bare monoclinic ZrO2(-111), C atom (bonded to 3 H and C; one of 4 alike) of intact adsorbed SiH3(NiPr2), coverage 0.75 per nm² by r2SCAN on r2SCAN+rVV10 geometries => C Bader charge (ground state) -0.01 e, atoms-in-molecules (AIM) charge on C with the core vacancy present and its charge counted -1.10 e, Bader electrons gained by the adsorbate upon core-hole creation (overestimates the charge transfer) 0.15, highest minus lowest initial-state C 1s core-level shift (CLS) among like atoms 0.16 eV